DFT results

formula	symmetry	case	functional	computed bandgap [eV]
Cu2GaNi2Zr	#44	-	HSE12	0.00
CaCdSe2	#166	on the lattice of CaMgSe2	DD-PBE0	2.63
Mo3TaTi2	#35	-	DFT (LDA)	0.00
Cd2STe3Zn2	#6	on the lattice of Hg2Zn2STe3	DFT (r2SCAN)	0.42